compound	space group	functional	result
Au3ZnAl	#63	r2SCAN meta-GGA	density of states at the Fermi level with spin-orbit coupling 0.24 per eV per atom
Nb4Ru	C2/m	r2SCAN meta-GGA	average Bader volume per Nb atom 16.3 Å3; average Bader volume per Ru atom 19.8 Å3
MgZrRh4Zn2	#123	r2SCAN meta-GGA	average Bader volume per Mg atom 5.0 Å3; average Bader volume per Zr atom 11.9 Å3; average Bader volume per Rh atom 19.1 Å3; average Bader volume per Zn atom 11.8 Å3
Ba2Mg3Pd2	#12	r2SCAN meta-GGA	ħω_p 3.23 eV; rms band velocity at the Fermi level 4.58 ×10⁵ m/s; ρ0λ product 23.4 ×10⁻¹⁶ Ω m²; minimum unscreened plasma frequency 2.80 eV; ωp,max 3.60 eV; ρ0λ along the best axis 21.0 ×10⁻¹⁶ Ω m²